DFT results

With DFT (PBEsol), we obtain for Sr₂CdO₃ in P3̄m1 a bulk modulus of 107 GPa.

Calculations on Na₂InGaTe₄ in I4̄ with PET-OMAD-S (machine-learned potential) yield a bulk modulus of 21 GPa.

Calculations on HfVAl₂ in P4/mmm with DFT (PBEsol) yield a bulk modulus of 130 GPa.

With DFT (PBEsol), we obtain for In₅AlP₆ in P3m1 a bulk modulus of 70 GPa.

With DFT (PBEsol), we obtain for LaInAl3 in I4mm a bulk modulus of 69 GPa.

Calculations on Nb₃Rh in Pm3̄n with r2SCAN meta-GGA yield a bulk modulus of 215 GPa.

With DFT (PBEsol), we obtain for LaIrAsO in P4/nmm a bulk modulus of 114 GPa.

With DFT (PBEsol), we obtain for Ba₂Cr₂OSe₂F₂ in I4/mmm (remark: not the ground state) a bulk modulus of 63 GPa.